Computed values

monoclinic SnSiGe₂ (Pm), ε_[001] = -2%, uniaxial | GGA-PBEsol | energy relative to the unstrained structure: 3.777 meV per atom | σ (uniaxial, tension positive): -2.334 GPa
cubic Ca₃AsSb (Pm3̄m), ε_[110] = -2.4%, uniaxial | PET-OMat-S (machine-learned potential) | energy relative to the unstrained structure: 2.634 meV per atom | σ (uniaxial, tension positive): -1.085 GPa
tetragonal barium zirconium niobium oxide (Ba₂ZrNbO₆) (P4/mmm) | GGA-PBEsol | volume: 14.2 A^3/atom
In2GaAlSb4 (Fmm2) | GGA-PBE | volume: 33.2 A^3/atom